First-principles data

| Formula | Symmetry | Method | Total magnetic moment per atom [μB per atom] |
|---|---|---|---|
| rhombohedral CdCuCl₃ | R3̄c | r2SCAN+rVV10 | 0.00 |
| tetragonal AlNa₄Ge | P4/nmm | r²SCAN | 0.00 |
| monoclinic Ru₂Y₅ | C2/c | r2SCAN+rVV10 | 0.00 |
| LuScS2 | P4/mmm | r²SCAN | 0.00 |
| CsZn4SnAs2 | P-6m2 | r²SCAN | 0.00 |
| tetragonal silver tungsten sulfide | I4̄ | r²SCAN | 0.00 |
| rhombohedral ordered Na₀.₅Li₂.₅Sb | R3m | r²SCAN | 0.00 |
| rhombohedral arsenic triselenide | R3̄m | r²SCAN | 0.00 |